{"compound": "CdZn2Sc2O6", "space_group": "R3m", "method": "DFT (r2SCAN)", "remark": "doubtful: it includes the strain energy of another functional's geometry", "formation enthalpy [eV per atom]": -2.47}
{"compound": "KLaSTe", "space_group": "R3m, #160", "method": "PET-OMat-S (machine-learned potential)", "formation enthalpy [eV per atom]": -1.69}
{"compound": "AlInRu2Sc4", "space_group": "Pmmm, #47", "method": "DFT-PBE", "formation enthalpy [eV per atom]": -0.56}
{"compound": "LiScBi2O7", "space_group": "C2", "method": "DFT-PBE", "formation enthalpy [eV per atom]": -1.52}